First-principles data

Compound, Symmetry, Case, Method, Result
HfSc2Te4, Cmmm, "+2% biaxial strain in the (001) plane, other dimensions held", r2SCAN, lowest zone-center optical phonon frequency (negative if imaginary) 30.21 cm⁻¹
SnInCuBa, R3m, -, PET-OMat-S (machine-learned potential), lowest zone-center optical phonon frequency (negative if imaginary) 72.43 cm⁻¹
CuHfSc2, P4/mmm, -0.5% uniaxial strain along [001], HSE06, lowest zone-center optical phonon frequency (negative if imaginary) 59.31 cm⁻¹
orthorhombic GeS, Pnma, -1.6% uniaxial strain along [001], rVV10, lowest zone-center optical phonon frequency (negative if imaginary) 39.37 cm⁻¹
Ti3MoRu4, P4/mmm, -, PET-OMat-S (machine-learned potential), lowest zone-center optical phonon frequency (negative if imaginary) 84.54 cm⁻¹
Au2Ti, I4/mmm, -1.2% biaxial strain in the (100) plane, MACE-MPA-0 (machine-learned potential), lowest zone-center optical phonon frequency (negative if imaginary) 112.7 cm⁻¹
3R-InCuO2, -, +3.6% shear strain between [0001] and [1-100], WC, lowest zone-center optical phonon frequency (negative if imaginary) 115.7 cm⁻¹
CaSrO4, C2, -1.5% biaxial strain in the (001) plane, PBEsol, "lowest zone-center optical phonon frequency (negative if imaginary) 130.6 cm⁻¹; average lattice thermal conductivity at 300 K 5.604 W m⁻¹ K⁻¹; κl,avg (300 K, no isotope scattering) 5.624 W m⁻¹ K⁻¹"
CS2, Cmce, at 3 GPa, r2SCAN+D3(BJ), lowest zone-center optical phonon frequency (negative if imaginary) 67.44 cm⁻¹
Cu2PtMn, I4/mmm, +1.5% uniaxial strain along [110], r2SCAN, lowest zone-center optical phonon frequency (negative if imaginary) 145.7 cm⁻¹
Al2IBr, C2/m, on the lattice of Ga2IBr, r2SCAN+D3(BJ), lowest zone-center optical phonon frequency (negative if imaginary) -34.62 cm⁻¹
AgLaSrSSe2, Cmcm, -, PET-OMAD-S (machine-learned potential), lowest zone-center optical phonon frequency (negative if imaginary) 45.13 cm⁻¹
Mo4TiTa, P-3m1, -, PBEsol, lowest zone-center optical phonon frequency (negative if imaginary) 157.7 cm⁻¹; phonon-induced electrical resistivity parallel to the basal plane at 300 K 8.726 μΩ-cm; 300 K lattice-scattering resistivity along c 8.695 μΩ-cm; electron-phonon coupling constant λ 0.355; electron mean free path at 300 K 9.445 nm
FeSi-type RuSi, P213, -0.5% uniaxial strain along [110], HSE06, lowest zone-center optical phonon frequency (negative if imaginary) 177.9 cm⁻¹
SiGe7, P-4m2, at 2 GPa, LDA, lowest zone-center optical phonon frequency (negative if imaginary) 66.16 cm⁻¹
AuTa2, Fmmm, on the lattice of Ta2Pd, HSE06, lowest zone-center optical phonon frequency (negative if imaginary) 82.04 cm⁻¹